crystal, system, functional, remark, "log10 of the reactive sticking coefficient at 300 °C, neglecting site blocking by the layer"
"O₂(ad) → 2 O(ad) on the dmbd-precovered Ru(10-15) surface, 1.2 dmbd per nm²", "1.69 nm² cell, dmbd: 2,3-dimethylbutadiene", harmonic transition-state theory on r2SCAN+rVV10//rev-vdW-DF2, the same calculation in rev-vdW-DF2 missed its lab check on clean surfaces' barriers; any barrier to entering the layer is left out, 0.0